DFT results

DFT-r2SCAN run on LuYFe3Co [P63mc] finished: density = 8.43 g/cm³, energy above competing phases = 47 meV/atom, cohesive energy = 4.61 eV/atom, states at Fermi level = 0.36 per eV per atom
DFT-r2SCAN run on cubic perovskite RbPbF3 [Pm-3m] finished: density = 5.26 g/cm³, energy above competing phases = 61 meV/atom, cohesive energy = 3.88 eV/atom
DFT-r2SCAN run on Ti5InC4 [R3m] finished: density = 5.46 g/cm³, energy above competing phases = 130 meV/atom, cohesive energy = 6.42 eV/atom, states at Fermi level = 0.55 per eV per atom
DFT-PBE run on Cs4HgAs2 [R-3m] finished: density = 4.23 g/cm³, energy above competing phases = -97 meV/atom, cohesive energy = 1.73 eV/atom
DFT-r2SCAN run on CaBe2As2 [P-3m1, no. 164] finished: density = 3.91 g/cm³, energy above competing phases = -160 meV/atom
r2SCAN+rVV10 run on chalcopyrite ZnSiAs2 finished: density = 4.75 g/cm³, energy above competing phases = -111 meV/atom, cohesive energy = 3.42 eV/atom [expt.: density 4.7 g/cm³ (chalcopyrite)]
DFT-r2SCAN run on ScPtZn2 [Fm-3m] finished: density = 10.10 g/cm³, energy above competing phases = 52 meV/atom, cohesive energy = 3.89 eV/atom, states at Fermi level = 0.32 per eV per atom
r2SCAN+U run on Mg2MnWO6 [P-1, no. 2] finished: density = 5.65 g/cm³, energy above competing phases = 36 meV/atom
DFT-r2SCAN run on TbRh2CuB2 [Cmmm, no. 65] finished: density = 9.77 g/cm³, energy above competing phases = 136 meV/atom, states at Fermi level = 0.46 per eV per atom
DFT-PBE run on Bi2Sb2Te3 [R-3m, no. 166] finished: density = 7.21 g/cm³, energy above competing phases = 6 meV/atom, cohesive energy = 2.69 eV/atom, states at Fermi level = 0.025 per eV per atom
DFT-PBE run on KFeO3 [Fd-3m, no. 227] finished: density = 3.79 g/cm³, energy above competing phases = 184 meV/atom, cohesive energy = 4.22 eV/atom, states at Fermi level = 0.02 per eV per atom
r2SCAN+U run on FeAl3O6 [R3] finished: density = 4.34 g/cm³, energy above competing phases = 28 meV/atom